With rev-vdW-DF2, we obtain for rhombohedral TiVSi [No. 160] (at 6 GPa) a density of states within about 0.4 eV of the Fermi level of 0.917 states/eV per atom. Calculations on Au10SnBi [C2] with PBE yield a density of states within about 0.4 eV of the Fermi level of 0.314 states/eV per atom.